With DFT-PBEsol, we obtain for Th2Sn3Bi3 in R-3m, rhombohedral (SL with (m, n) = (2, 2)) an E_form of -0.5 eV per atom. Calculations on Co6AgIr in P-6m2, hexagonal (SL with (m, n) = (1, 1)) with PET-OMat-S (machine-learned potential) yield a Hill-averaged shear modulus GH of 70.01 GPa, a Young's modulus (Voigt–Reuss–Hill average) of 184.3 GPa, a frequency of the highest optical mode at Γ in the computed cell of 258.1 cm^-1, a Poisson's ratio νH in the Hill approximation of 0.316, a longitudinal sound velocity vl (polycrystalline) of 4.844 km s⁻¹ and an isotropic aggregate VS of 2.512 km s⁻¹. Calculations on HfSi2C3 in P6_3mc, hexagonal with DFT (LDA) yield an atomic volume of 12 Å3/atom. With HSE06@PBE, we obtain for a nanosheet of Ga2TeSe (two monolayers in the same orientation, selenium above tellurium) a calculated bandgap energy of 1.6 eV.